| formula | symmetry | theory | result |
|---|---|---|---|
| tetragonal MgInGaS₄ | No. 82 | r2SCAN | rms displacement along one axis at 0 K (Mg) 0.060 Å; rms displacement along one axis at 0 K (In) 0.042 Å; rms displacement along one axis at 0 K (Ga) 0.044 Å; rms displacement along one axis at 0 K (S) 0.054 Å |
| cubic ErV₂Al₂₀ | No. 227 | r2SCAN | rms displacement along one axis at 0 K (Er) 0.036 Å; rms displacement along one axis at 0 K (V) 0.038 Å; rms displacement along one axis at 0 K (Al) 0.055 Å |
| monoclinic MgSeO₃·2H₂O | No. 14 | r2SCAN | rms displacement along one axis at 0 K (Mg) 0.053 Å; rms displacement along one axis at 0 K (H) 0.137 Å; rms displacement along one axis at 0 K (Se) 0.039 Å; rms displacement along one axis at 0 K (O) 0.065 Å |
| monoclinic AgBi₂S₃Cl | No. 11 | r2SCAN | rms displacement along one axis at 0 K (Ag) 0.057 Å; rms displacement along one axis at 0 K (Bi) 0.039 Å; rms displacement along one axis at 0 K (S) 0.055 Å; rms displacement along one axis at 0 K (Cl) 0.063 Å |
| La2Zn2SbAsO2 | P4mm | r2SCAN | rms displacement along one axis at 0 K (La) 0.035 Å; rms displacement along one axis at 0 K (Zn) 0.050 Å; rms displacement along one axis at 0 K (Sb) 0.040 Å; rms displacement along one axis at 0 K (As) 0.045 Å; rms displacement along one axis at 0 K (O) 0.058 Å |
| spinel cobalt ferrite | No. 227 | r2SCAN+U | rms displacement along one axis at 0 K (Co) 0.040 Å; rms displacement along one axis at 0 K (Fe) 0.039 Å; rms displacement along one axis at 0 K (O) 0.052 Å |
| Al5O8 | P63mc | r2SCAN | rms displacement along one axis at 0 K (Al) 0.044 Å; rms displacement along one axis at 0 K (O) 0.050 Å |
| titanite-type CaSi2O5 | C2/c | r2SCAN | rms displacement along one axis at 0 K (Ca) 0.046 Å; rms displacement along one axis at 0 K (Si) 0.039 Å; rms displacement along one axis at 0 K (O) 0.051 Å |
| Na4PbO4 | P-1 | r2SCAN | rms displacement along one axis at 0 K (Na) 0.065 Å; rms displacement along one axis at 0 K (Pb) 0.033 Å; rms displacement along one axis at 0 K (O) 0.065 Å |
| tetragonal Mg₂NiF₆ | No. 136 | r2SCAN+U | rms displacement along one axis at 0 K (Mg) 0.050 Å; rms displacement along one axis at 0 K (Ni) 0.039 Å; rms displacement along one axis at 0 K (F) 0.059 Å |
| orthorhombic FrLaF₄ | No. 62 | r2SCAN | rms displacement along one axis at 0 K (Fr) 0.039 Å; rms displacement along one axis at 0 K (La) 0.034 Å; rms displacement along one axis at 0 K (F) 0.067 Å |
| ThCr2Si2-type LaCo₂P₂ | - | r2SCAN | rms displacement along one axis at 0 K (La) 0.035 Å; rms displacement along one axis at 0 K (Co) 0.041 Å; rms displacement along one axis at 0 K (P) 0.046 Å |
| cubic Co₂MnS₄ | No. 227 | r2SCAN | rms displacement along one axis at 0 K (Co) 0.037 Å; rms displacement along one axis at 0 K (Mn) 0.044 Å; rms displacement along one axis at 0 K (S) 0.046 Å |
| tetragonal thallium selenoiodide (Tl₆SeI₄) | No. 128 | r2SCAN+rVV10 | rms displacement along one axis at 0 K (Tl) 0.048 Å; rms displacement along one axis at 0 K (Se) 0.049 Å; rms displacement along one axis at 0 K (I) 0.051 Å |
| cubic WFeSi | No. 216 | r2SCAN | rms displacement along one axis at 0 K (W) 0.025 Å; rms displacement along one axis at 0 K (Fe) 0.033 Å; rms displacement along one axis at 0 K (Si) 0.043 Å |
| monoclinic LiLa(CO₃)₂ | No. 15 | r2SCAN | rms displacement along one axis at 0 K (Li) 0.080 Å; rms displacement along one axis at 0 K (La) 0.034 Å; rms displacement along one axis at 0 K (C) 0.052 Å; rms displacement along one axis at 0 K (O) 0.063 Å |
| trigonal SrAlIO₆ | No. 163 | r2SCAN | rms displacement along one axis at 0 K (Sr) 0.041 Å; rms displacement along one axis at 0 K (Al) 0.044 Å; rms displacement along one axis at 0 K (I) 0.029 Å; rms displacement along one axis at 0 K (O) 0.054 Å |
| NaAcPo2 | R-3m | r2SCAN+rVV10 | rms displacement along one axis at 0 K (Na) 0.082 Å; rms displacement along one axis at 0 K (Ac) 0.036 Å; rms displacement along one axis at 0 K (Po) 0.038 Å |
| orthorhombic Ba₂MgSb₂ | No. 72 | r2SCAN+rVV10 | rms displacement along one axis at 0 K (Ba) 0.044 Å; rms displacement along one axis at 0 K (Mg) 0.060 Å; rms displacement along one axis at 0 K (Sb) 0.043 Å |
| orthorhombic SrSnSe₃ | No. 62 | r2SCAN+rVV10 | rms displacement along one axis at 0 K (Sr) 0.046 Å; rms displacement along one axis at 0 K (Sn) 0.039 Å; rms displacement along one axis at 0 K (Se) 0.043 Å |
| CaNiIn2 | Cmcm | r2SCAN | rms displacement along one axis at 0 K (Ca) 0.054 Å; rms displacement along one axis at 0 K (Ni) 0.047 Å; rms displacement along one axis at 0 K (In) 0.040 Å |
| orthorhombic Y₃ONTe₂ | No. 62 | r2SCAN | rms displacement along one axis at 0 K (Y) 0.039 Å; rms displacement along one axis at 0 K (O) 0.055 Å; rms displacement along one axis at 0 K (N) 0.055 Å; rms displacement along one axis at 0 K (Te) 0.039 Å |
| tetragonal lithium zinc thiophosphate (LiZnPS₄) | No. 82 | r2SCAN | rms displacement along one axis at 0 K (Li) 0.095 Å; rms displacement along one axis at 0 K (Zn) 0.050 Å; rms displacement along one axis at 0 K (P) 0.048 Å; rms displacement along one axis at 0 K (S) 0.057 Å |
| orthorhombic Sc₃O₂F₅ | No. 62 | r2SCAN | rms displacement along one axis at 0 K (Sc) 0.040 Å; rms displacement along one axis at 0 K (O) 0.052 Å; rms displacement along one axis at 0 K (F) 0.059 Å |